Computed values

Crystal; Space group; System; Theory; Result
Mn3SbN; P-4m2; -; r2SCAN meta-GGA; "density 6.70 g/cm³; energy above competing phases 30 meV/atom; cohesive energy 3.76 eV/atom; states at Fermi level 0.15 per eV per atom"
HfWSi; P-62m; -; r2SCAN with spin-orbit coupling; mean spin splitting at the Fermi level in r2SCAN 91 meV
SnGeO3; R-3; -; a calculation of effective masses (r2SCAN on HSE06's structure, without spin-orbit coupling); "mean hole mass in r2SCAN 0.66 mₑ; density-of-states mass of the electrons 3.75 mₑ; electron mass in the lightest direction 0.90 mₑ; electron mass in the heaviest direction 1.54 mₑ; electrons' distance to the next band at their edge 0.82 eV; density-of-states mass of the holes 0.78 mₑ"
AcMo2Tc2Ge2; Cmmm; -; DFT (PBE); net moment 0.00 μB per atom
Mo2SbS2; P21/m; -; r2SCAN, from the optical spectrum; plasma energy of the free electrons 2.69 eV
LaScCd2In2; P3m1; -; DFT (PBEsol); "phonon-limited resistivity at 300 K along the best direction 26.23 μΩ cm; ratio of the highest to the lowest resistivity by direction 3.20; phonon-limited resistivity at 77 K by Ziman's formula 6.79 μΩ cm; rise of the phonon-limited resistivity with temperature at 300 K 0.35 % per K; Drude lifetime of the electrons at 300 K 32.5 fs; plasma energy in PBEsol 2.10 eV"
Sc2MgH2; I4/mmm; -; r2SCAN meta-GGA; "density 2.65 g/cm³; energy above competing phases -10 meV/atom; cohesive energy 3.36 eV/atom; states at Fermi level 0.33 per eV per atom"
CaLaRh2P2; Imm2; compare: mixture; PBE against the same mixture; energy in PBE above the mixture of its competing phases 28 meV per atom
Pt5ZnAs; P4/mmm; -; r2SCAN meta-GGA; volume 15.7 Å³ per atom
CdAlSbSe; Pmn21; -; HSE06 hybrid DFT; calculated band gap 1.48 eV
TeSe; P3221; -; r2SCAN+D4; "density 5.54 g/cm³; energy above competing phases -1 meV/atom"
ScAl3O3N2; P63/mmc; -; r2SCAN meta-GGA; calculated least direct gap 3.89 eV
RbIn4Br5; P4/mmm; -; r2SCAN+rVV10; mean electron mass 0.31 electron masses
Sr2Pd2SiP; P-6m2; -; r2SCAN meta-GGA; "density 5.42 g/cm³; energy above competing phases 59 meV/atom; cohesive energy 4.22 eV/atom; states at Fermi level 0.61 per eV per atom"
Na5LuW4O16; C2/m; -; HSE06 hybrid DFT; calculated band gap 6.42 eV
LiMnN; P4/nmm; -; r2SCAN meta-GGA; "density-of-states mass of the electrons 0.88 mₑ; electron mass in the lightest direction 0.70 mₑ; electron mass in the heaviest direction 0.90 mₑ; electrons' distance to the next band at their edge 0.39 eV; density-of-states mass of the holes 3.52 mₑ; hole mass in the lightest direction 0.63 mₑ"
K2LiB3F12; P213; -; a learned potential, on a structure that the potential relaxed and DFT didn't; "volume by a learned potential, on a structure that it relaxed and DFT didn't 15.00 Å³ per atom; formation energy by a learned potential, on a structure that it relaxed and DFT didn't -3.219 eV per atom; energy above rivals by a learned potential, on a structure that it relaxed and DFT didn't 43 meV per atom"
PdSeS; P212121; -; r2SCAN meta-GGA; net moment 0.00 μB per atom
Sr2PdH3; Immm; -; r2SCAN meta-GGA; "density 4.67 g/cm³; energy above competing phases 95 meV/atom; cohesive energy 3.01 eV/atom; states at Fermi level 0.20 per eV per atom"
Ca3Bi2Ge3O12; Ia-3d; -; r2SCAN meta-GGA; energy of formation -2.20 eV per atom
Li2CaSnS4; I-42m; -; r2SCAN meta-GGA; static permittivity 12.0
MgGeI4; P2/m; -; HSE06 hybrid DFT; calculated least direct gap 3.21 eV
RbLaSe2; R-3m; temperature: 300; r2SCAN+rVV10; "lattice thermal conductivity in its best direction at 300 K by the Boltzmann equation in r2SCAN 3.71 W/(m K); mean lattice thermal conductivity with one isotope of each element at 300 K by the Boltzmann equation in r2SCAN 3.16 W/(m K); share of the heat-carrying phonons' scattering that is by four-phonon collisions at 300 K by the Boltzmann equation in r2SCAN 11 %; free path beyond which half of the heat is carried at 300 K by the Boltzmann equation in r2SCAN 17.3 nm"
VSiAs; P4/nmm; -; r2SCAN meta-GGA; "density 5.98 g/cm³; energy above competing phases 16 meV/atom; cohesive energy 4.53 eV/atom; states at Fermi level 0.16 per eV per atom"